{"formula": "RhTa4Zr4", "sg": "I4/mmm, #139", "xc": "PET-OMat-S (machine-learned potential)", "Debye temperature Θ_D from the average sound velocity [K]": 162.7}
{"formula": "CoPTe (100) surface", "sg": "Pca21, #29", "case": "5.8 Å film", "xc": "GW (G0W0@r2SCAN)", "calculated bandgap energy [eV]": 0.59}
{"formula": "In5Al3As8", "sg": "Cm", "case": "Fe substituting for Al (site 2 of 3), 1 in 6", "xc": "r²SCAN", "energy of substitution [eV]": 1.96}
{"formula": "MgTl2Cl4", "sg": "C2/m", "case": "(010) surface, 9.5 Å film", "xc": "vdW-DF-C09", "conduction band minimum below the vacuum level [eV]": 2.90}